Calculations on the monoclinic Hf3C2N(100) surface (space group #12) (13.7 Å thin film) with r²SCAN+rVV10 yield an electronic density of states near the Fermi level (within about 0.2 eV) of 0.207 states/eV per atom.

Calculations on CdI2-type CoO2 with rev-vdW-DF2 yield an electronic density of states near the Fermi level (within about 0.2 eV) of 0.912 states/eV per atom, an average electron speed at the Fermi level of 1.652 10⁵ m/s, a spin polarization near E_F of -40.56 % and a largest single-site spin moment (m_max) of 0.493 μB.

With PBEsol, we obtain for the (010) surface of PdNiSi2 (space group Pmn21) (16.1 Å film) an electronic density of states near the Fermi level (within about 0.2 eV) of 0.391 states/eV per atom.

Calculations on trigonal HgMnSeTe (space group #156) with rev-vdW-DF2 (remark: not the ground state) yield an electronic density of states near the Fermi level (within about 0.2 eV) of 0.283 states/eV per atom, an average electron speed at the Fermi level of 2.143 10⁵ m/s, a spin polarization near E_F of -44.27 % and a largest single-site spin moment (m_max) of 4.161 μB.

Calculations on the rock-salt NbC(001) surface (6.7 Å thin film) with PBEsol yield an electronic density of states near the Fermi level (within about 0.2 eV) of 0.395 states/eV per atom.

With r2SCAN, we obtain for the orthorhombic ordered PtGe0.5Si0.5(100) surface (space group #31) (3.6 Å thin film) an electronic density of states near the Fermi level (within about 0.2 eV) of 0.532 states/eV per atom.

With PBE, we obtain for the orthorhombic WTaSi4(010) surface (space group #65) (15.9 Å thin film) an electronic density of states near the Fermi level (within about 0.2 eV) of 0.334 states/eV per atom.

Calculations on the (111) surface of Co (space group Fm-3m) (10.0 Å film) with r2SCAN (remark: doubtful) yield an electronic density of states near the Fermi level (within about 0.2 eV) of 2.250 states/eV per atom.

With LDA, we obtain for orthorhombic VTa (space group #65) an electronic density of states near the Fermi level (within about 0.2 eV) of 1.723 states/eV per atom and an average electron speed at the Fermi level of 3.966 10⁵ m/s.

With r2SCAN, we obtain for a slab model of the (001) surface of FeNi (~9 Å thick ({10-10} of the parent hexagonal lattice), outermost Fe replaced by Ru) an electronic density of states near the Fermi level (within about 0.2 eV) of 0.760 states/eV per atom, a spin polarization near E_F of -33.34 % and a largest single-site spin moment (m_max) of 2.922 μB.

Calculations on ZrPtSi2 (space group Pmc21) with r2SCAN yield an electronic density of states near the Fermi level (within about 0.2 eV) of 0.458 states/eV per atom.

Calculations on the orthorhombic Ta2HfSi6(001) surface (space group #21) (13.3 Å thin film) with PBEsol yield an electronic density of states near the Fermi level (within about 0.2 eV) of 0.505 states/eV per atom.

With r2SCAN, we obtain for a slab model of the (100) surface of AlNaSi (approximately 8 Å thick, with Tl on the outermost Al sites) an electronic density of states near the Fermi level (within about 0.2 eV) of 0.357 states/eV per atom.

With PBE, we obtain for the tetragonal Ag2Y(100) surface (space group #139) (5.4 Å thin film) an electronic density of states near the Fermi level (within about 0.2 eV) of 0.815 states/eV per atom.

Calculations on cubic BiAuNi2 (space group #225) with PBE yield an electronic density of states near the Fermi level (within about 0.2 eV) of 0.537 states/eV per atom and an average electron speed at the Fermi level of 5.317 10⁵ m/s.

With PBEsol, we obtain for the hexagonal CuCo(11-20) surface (space group #187) (7.4 Å thin film) an electronic density of states near the Fermi level (within about 0.2 eV) of 1.112 states/eV per atom, a spin polarization near E_F of -74.09 % and a largest single-site spin moment (m_max) of 1.787 μB.

With LDA, we obtain for orthorhombic WTi2Ge6 (space group #21) an electronic density of states near the Fermi level (within about 0.2 eV) of 0.315 states/eV per atom.

With LDA, we obtain for the (100) surface of Ni2GaAs (space group Pmn21) (3.5 Å film) an electronic density of states near the Fermi level (within about 0.2 eV) of 0.799 states/eV per atom.

Calculations on the cubic Ga2RuLi(110) surface (space group #225) (4.3 Å thin film) with r2SCAN yield an electronic density of states near the Fermi level (within about 0.2 eV) of 0.558 states/eV per atom.

Calculations on the monoclinic NiCoFe(100) surface (space group #12) (18.1 Å thin film) with PBEsol yield an electronic density of states near the Fermi level (within about 0.2 eV) of 0.902 states/eV per atom, a spin polarization near E_F of -60.47 % and a largest single-site spin moment (m_max) of 2.713 μB.

With WC, we obtain for the tetragonal Al3Rh(110) surface (space group #123) (4.0 Å thin film) an electronic density of states near the Fermi level (within about 0.2 eV) of 0.576 states/eV per atom.

Calculations on tetragonal CoCuBaAs2 (space group #119) with PW91 yield an electronic density of states near the Fermi level (within about 0.2 eV) of 0.814 states/eV per atom, a spin polarization near E_F of -28.47 % and a largest single-site spin moment (m_max) of 0.871 μB.

With rVV10, we obtain for the (001) surface of TiCr2Si6 (space group C222) (6.3 Å film) (remark: doubtful) an electronic density of states near the Fermi level (within about 0.2 eV) of 0.789 states/eV per atom.

Calculations on the trigonal MoWTa(11-20) surface (space group #156) (6.8 Å thin film) with PBEsol yield an electronic density of states near the Fermi level (within about 0.2 eV) of 0.994 states/eV per atom.